DFT results

YNiTl(1 0 1) surface [Pmma], nonmagnetic calculation / r²SCAN / surface energy 1.12 J/m^2
PrWN3 [Pnma] / r²SCAN / cell volume per atom 12.5 A^3/atom
Ca3SbBO3 [P6_3/mmc], vacancy on the Sb sublattice / r²SCAN, against HSE06's band edges / defect donor level below the conduction band edge 0.62 eV / acceptor level above the VBM 2.72 eV / depth of the defect's deepest level from the nearer band edge 0.82 eV
AcAl4 [Imma] / r²SCAN / majority-minus-minority spin polarisation of the current 0.00 % / smallest principal value of the plasma frequency tensor 3.59 eV / largest principal plasma frequency 5.39 eV / ρλ 18.6 10⁻¹⁶ Ω m² / resistivity × electron MFP, best axis 13.7 10⁻¹⁶ Ω m² / resistivity times electron mean free path along the axis where the product is largest 23.8 10⁻¹⁶ Ω m²
SmHfTaO6 [P2_12_12_1] / HSE / cell volume per atom 12.8 A^3/atom
Tl2YScTe4 [R-3m] / r²SCAN+rVV10 / E_f -1.16 eV/atom
lanthanum sesquioxide [R-3m] / HSE / calculated E_g^dir 5.21 eV [measured: La2O3 (C-form, Ia-3): optical gap = 5.6 eV (film, onset of strong absorption, UV absorption edge)]
orthorhombic Ni3Sb / r²SCAN / shear modulus of elasticity 58 GPa / elastic modulus (E) 157 GPa
LiZnBeAlS4(1 1 0) surface [I-4] / r²SCAN / surface energy 0.63 J/m^2
NaTl3Cr2V2Cl12 [P1] / r²SCAN / ρ 4.08 g/cm³ / ΔE vs. competing phases 23 meV per atom / atomisation energy per atom 3.46 eV/atom
Y7ZnS5 [Cmcm] / r²SCAN / B_0 85 GPa
LiVIr2(2 1 0) surface [Fm-3m] / r²SCAN+rVV10 / work function φ 3.85 eV
Ca4NdV3O13(01-11) surface [P-3], on: anion / r²SCAN+U / energy of adsorption E_ad of H bound to an anion -0.83 eV
AcFe3 [P2_1/m] / r²SCAN / E_f 0.27 eV/atom
Y3Co [Pnma] / r²SCAN / calculated bandgap energy 0.00 eV [measured: band gap = 0 eV (a metal, no gap)]
karrooite (MgTi2O5) [Cmcm], (023) surface / r²SCAN / surface energy 0.87 J/m^2
double perovskite Ba2LuNbO6 / r²SCAN / total magnetic moment per atom 0.00 μ_B/atom
LiAgZnSnTe4 [I-4], interstitial H atom / the study of a defect (r²SCAN+rVV10, against HSE06's band edges) / formation energy of the defect with the Fermi level at mid-gap, under growth conditions that favour it 1.66 eV
Co3Ni2BeGe3 [P3m1] / r²SCAN / cell volume per atom 11.4 A^3/atom
AgIn2PN4 [Pmn2_1] / DD-RSH-CAM with spin-orbit coupling / calculated bandgap energy 1.92 eV
Cs2SiTe3 [C2/m] / r²SCAN / shear modulus of elasticity 4 GPa / elastic modulus (E) 11 GPa
MgAl2GeP4 [Pmn21], (010) surface / r²SCAN / ionization energy 5.73 eV
Ba3CaTi4O12 [Im-3m] / r²SCAN / B_0 184 GPa
BaCaGa4O8(2 1 1) surface [Imm2] / r²SCAN / surface energy 1.26 J/m^2